formula, symmetry, case, method, remark, result
MgAl2O4 glass, -, "one N2 molecule, at one cell's bottleneck, in a ring of 5 Al, 1 Mg and 6 O atoms, centred 1.71 Å from the nearest atom of the undisturbed glass, closest contact N to O 2.21 Å", rev-vdW-DF2 on r2SCAN+rVV10 geometries, "not checked against measurements; a learned potential made the glass; bonds of the glass change; the gas is partly an ion, which semilocal DFT favours; a lower path may be missing", "barrier to permeation (highest point of the easiest path through the glass, relative to the free gas) 3.69 eV; barrier to diffusion (highest point of the easiest path through the glass, relative to the lowest site) 2.90 eV"
H interstitial in amorphous Ga-Zn-O (Ga:Zn = 5:1), -, 174-atom sample no. 2, HSE06 + transition-state theory with r2SCAN prefactors, "a learned potential made the glass; the activation energy is too high, to judge by measurements", "log10 of the defect's diffusivity in cm²/s (at 100 °C, Fermi level at the conduction band minimum, with trapping at charge -1) -14.1; log10 of the defect's diffusivity in cm²/s (at 200 °C, Fermi level at the conduction band minimum, with trapping at charge -1) -11.5; log10 of the defect's diffusivity in cm²/s (at 300 °C, Fermi level at the conduction band minimum, with trapping at charge -1) -9.9; log10 of the defect's diffusivity in cm²/s (at 400 °C, Fermi level at the conduction band minimum, with trapping at charge -1) -8.8"
wurtzite AlN, P63mc, "Cr on Al's site, charge -1, 4 unpaired electrons", GGA-PBEsol, -, distance from Cr to N (the nearest N) 2.00 Å; distance from Cr to N (the 2nd to 4th nearest N) 2.03 Å
Ru, #194, "brittle cleavage along a (0001) sheet of Ta solutes occupying Ru lattice sites, 3.95 Ta per nm² or 1 per 4 primitive cells of the plane, neutral cell, cut between atomic planes 2.13 Å apart", PBEsol on rescaled r2SCAN geometries, the same calculation in r2SCAN missed its lab check, "change in the relaxed work of separation per Ta atom (its segregation energy from the crystal to the new surface, negative if it embrittles) -0.15 eV; relative change in the relaxed work of separation (from the pure crystal's) -1.5 %"
oxidation of the Ge-Ge bond in the SiGe cluster model Ge(SiH3)2(OH)-GeH3 by aqueous H2O2, -, "3 further explicit waters, etchant at 1 mol/L, one-step oxidation", r2SCAN-D4/SMD//B3LYP-D4, this method missed its lab check; another saddle is lower in this method; ωB97M-V's barriers for Ge and SiGe are far above those from measured etch rates, "Gibbs energy barrier at 25 °C (largest rise from the reactants or any minimum reached first) 112.9 kJ/mol; log10 of the Eyring rate per bond in s⁻¹ (25 °C, 1 mol/L of etchant) -7.0"
ZB GaAs, -, "substitutional vanadium impurity at the Ga site, in its lowest form at each charge", r²SCAN, -, "relaxation volume (charge -1, Fermi level at the valence band top) 3.9 Å³; relaxation volume (charge -1, Fermi level at the conduction band bottom) -13.9 Å³; slope of the formation energy with tensile biaxial strain in the (001) plane (charge -1, Fermi level at the valence band top) -20 meV/%; slope of the formation energy with tensile strain under uniaxial stress along [110] (charge -1, Fermi level at the valence band top, minimum over orientations) -23 meV/%; slope of the formation energy with tensile strain under uniaxial stress along [110] (charge -1, Fermi level at the valence band top, maximum over orientations) 3 meV/%"
amorphous In-Ga-Zn oxide (In:Ga:Zn = 2:3:1), -, "O atom (bonded to 1 In and 2 Ga; 3.09 Å from the defect) at an O vacancy (charge +2; the missing O was bonded to 1 In, 1 Ga and 1 Zn; nearest metals Zn at 1.7 Å, Ga at 1.9 Å, In at 2.3 Å, Ga at 3.5 Å and Ga at 3.8 Å)", r²SCAN, "not checked against measurements; a learned potential made the glass; without the cell's charged background, about 0.2 eV higher per unit of positive charge; with the core hole its sign may differ", initial-state O 1s binding-energy shift (relative to its element's mean in the defect-free film) 0.56 eV; initial-state O 1s binding-energy shift (relative to the same atom without the defect) 0.39 eV
HfO2/SiO2 on Si0.5Ge0.5(001) strained to Si, -, Si atom (bonded to 3 O at 1.62 to 1.67 Å and 1 Si at 2.50 Å; 1.4 Å from the defect's centre; 2.4 Å into the amorphous SiO2 from the Si0.5Ge0.5/SiO2 interface at the channel's upper face) at an O vacancy (charge 0; 2.3 Å into the amorphous SiO2 from the Si0.5Ge0.5/SiO2 interface at the channel's upper face) in a stack, r2SCAN ΔSCF on HSE06 geometries, atoms' shifts narrowly missed their lab check; one small model of the interface; the alloy is an ordered stand-in; the frozen core made Si's shifts 12% too large in test molecules; includes this model's interface dipole, core-level Si 2p binding-energy shift (relative to the mean line inside the Si0.5Ge0.5 without the defect) 3.14 eV
"initially clean cubic TaN(100) with 2.6 nm⁻² of N replaced, each by 2 O", -, "removal of one surface atom as Ta(g), 0.77 nm² cell", r2SCAN+rVV10, "not checked against measurements; a rebuilt layer, which a real surface needn't reach; an upper bound; r2SCAN+rVV10's magnetism here may be an artefact; the starting surface has a lower form", "removal energy (at the easiest site found, with any ligands taken from the surface) 9.50 eV"
"intermediate in the aqueous oxidation of the Si-Si bond of SiF-Si at a corner of a ten-atom cage cut from silicon and capped with H, as on a (111) face (a cluster model of silicon) by HO2⁻", -, "3 further explicit waters, etchant at 1 mol/L, multistep oxidation; at this point: with the bond whole", ωB97M-V/SMD//B3LYP-D4, -, Si-Si Wiberg bond order (bond to the leaving group) 0.93; intrinsic atomic orbital charge on the central Si 0.49 e; intrinsic atomic orbital charge on the leaving Si 0.51 e
a 6-layer stack of WS2 in AbA CaC AbA CaC AbA BcB stacking, -, "sites lettered from the bottom, anions in capitals", rev-vdW-DF2, not checked against measurements, spacing between the facing atomic planes of layers 1 and 2 (from the bottom) 3.052 Å; spacing between the facing atomic planes of layers 2 and 3 (from the bottom) 3.051 Å; spacing between the facing atomic planes of layers 3 and 4 (from the bottom) 3.051 Å; spacing between the facing atomic planes of layers 4 and 5 (from the bottom) 3.051 Å; spacing between the facing atomic planes of layers 5 and 6 (from the bottom) 3.051 Å
reaction Cu(Me-amd)* + H* → Cu* + HMe-amd* on Al-terminated θ-CuAl2(001) precovered with 16.4 H per nm², -, "1.46 nm² cell, HMe-amd: N,N'-dimethylacetamidine, Me-amd: N,N'-dimethylacetamidinate", rev-vdW-DF2, "this method missed its lab check on clean surfaces' barriers; the surface itself rearranges; the layer rearranges into a higher form than its reference, and a lower one may exist; an adsorbed state may be short-lived; it may split as it lands; the barrier may be too high, as the path starts above the reactants' lowest state; the search may have missed a lower arrangement of the layer; may include a further rebuilding of the surface; a lower path, on which other bonds change too, may exist; the barrier may be too low, as DFT didn't follow the whole path; DFT didn't follow the whole path", activation barrier from the separately adsorbed reactants 2.47 eV
amorphous InGaO_x (In/Ga = 1/2), -, "In atom (bonded to 7 O; 3.36 Å from the defect) at an O vacancy holding two H (charge +2; as one H on metal and a hydroxyl; the missing O was bonded to 1 In and 2 Ga; nearest metals Ga at 1.9 Å, In at 2.2 Å, Ga at 2.5 Å, Ga at 2.8 Å and Ga at 3.6 Å)", HSE06 on r2SCAN geometries, "such values missed their lab check, which had only other elements; a learned potential made the glass", quadrupole coupling C_Q of ¹¹⁵In 286 MHz
the gas-phase silylation IrCl3 + SiHCl3 → Ir(SiCl3)Cl2 + HCl, -, -, ωB97M-V//ωB97X-D3(BJ), not checked against measurements; strong spin-orbit coupling is left out, reaction enthalpy at 298 K -89.6 kJ/mol; Gibbs energy of reaction at 100 °C and 1 bar -78.8 kJ/mol; Gibbs energy of reaction at 200 °C and 1 bar -75.3 kJ/mol; Gibbs energy of reaction at 300 °C and 1 bar -71.8 kJ/mol; Gibbs energy of reaction at 400 °C and 1 bar -68.3 kJ/mol
"H-Si(100) surface (2×1, 1 H on each dimer atom)", -, "etch step (*Si)SiBr3 → *SiBr + SiBr2(g) (SiBr2 leaving; once the site has reacted with 2 HBr), 1.18 nm² cell", RPBE//r2SCAN+rVV10, r2SCAN+rVV10 missed its lab check on barriers; the saddle may be that of another motion, activation barrier 1.25 eV
amorphous 3:2:1 indium-gallium-zinc oxide, -, "O atom (bonded to 3 In and 1 Zn; 3.91 Å from the defect) at an O vacancy holding two H (charge +2; as one H on metal and a hydroxyl; the missing O was bonded to 3 In and 1 Ga; nearest metals In at 2.1 Å, In at 2.2 Å, Ga at 2.4 Å, In at 2.4 Å and Ga at 3.7 Å)", r²SCAN, "not checked against measurements; a learned potential made the glass; without the cell's charged background, about 0.2 eV higher per unit of positive charge; with the core hole its sign may differ", initial-state O 1s binding-energy shift (relative to its element's mean in the defect-free film) -0.28 eV; initial-state O 1s binding-energy shift (relative to the same atom without the defect) 0.17 eV
wurtzite BeO, #186, "substitutional Ce impurity at the Be site, in the growth that favours it most, with chemical potentials relative to the elements of -0.45 eV for Ce and -0.13 eV for Be", r2SCAN with HSE06 band edges, an unsure finite-size correction; not checked against measurements, formation energy with Fermi level at valence band top (charge +2) -2.06 eV; formation energy with Fermi level at valence band top (charge -4) 44.80 eV
amorphous 1:1:4 indium-gallium-zinc oxide, -, "In atom (bonded to 6 O; 3.64 Å from the defect) at an O vacancy (charge +2; the missing O was bonded to 1 Ga and 3 Zn; nearest metals Ga at 1.8 Å, Zn at 2.0 Å, Zn at 2.3 Å, Zn at 2.5 Å and Ga at 2.9 Å)", r²SCAN, "such values missed their lab check, which had only other elements; a learned potential made the glass", quadrupole coupling C_Q of ¹¹⁵In -230 MHz; field-gradient asymmetry η 0.73
gaseous MoHF5, -, name: pentafluorohydridomolybdenum, binary-encounter-Bethe (BEB) theory on G0W0 levels//ωB97X-D3(BJ), not checked against measurements, peak total electron-impact ionization cross section 10.4 Å²; electron energy at the peak of the ionization cross section 114 eV
"Er:HfO2 in the antipolar Pbca phase, 6.25 cation% Er, with compensating V_O on 1.56% of O sites", -, "clamped to the polar phase's (111) plane at +2% biaxial strain, in its own lowest orientation, one quasi-random Hf30Er2O63 cell", r2SCAN+rVV10, not checked against measurements, shortest edge of the pseudocubic cell 5.084 Å; middle edge of the pseudocubic cell 5.106 Å; longest edge of the pseudocubic cell 5.265 Å
amorphous Al3O3N, -, "reaction Al-O + HBr → Al-Br + H-O of one molecule with one Al-O bond, at one 1.93 Å bond picked for a low product, with the attacked Al bonded to 5 O, and the leaving O to 3 Al at angles of 113° and 124° to the bond", r2SCAN on r2SCAN+rVV10 geometries, the same calculation in r2SCAN+rVV10 missed its lab check on reaction energies; a learned potential made the glass; other bonds change too; the search is unsure in glasses with a metal; the molecule falls apart with no barrier, "reaction energy (from the free gas and the empty glass, negative if favourable) 1.17 eV"
clean h-La2O3(0001) surface, -, "ordered monolayer of the carboxylic acid C9H18O2 (R-COOH → RCOO* + H*, R = octyl, H* on a surface anion), 2.99 molecules per nm², 2 per cell", rev-vdW-DF2, not checked against measurements; includes a rearrangement of the surface, "reaction energy per molecule (from the uncoated surface and the gas, negative if favourable) -2.38 eV; reaction energy per area (from the uncoated surface and the gas, negative if favourable) -7.1 eV/nm²"
Mo Σ7 (321)[-111] symmetric tilt GB (bcc) containing Mn, -, one solute atom per 0.93 nm², r²SCAN, not checked against measurements, free-surface segregation energy from a substitutional site in bulk Mo (negative if bound) (solute at its most stable site on either fracture surface) -0.88 eV
zinc-blende InP, #216, "substitutional As impurity at the In site, charge +1, 1 unpaired electron", GGA-PBEsol, "from a small supercell, whose images affect the defect strongly", distance from As to P (the 4 nearest P) 2.46 Å; stretching force constant between As and P (the 4 nearest P) 3.5 eV/Å²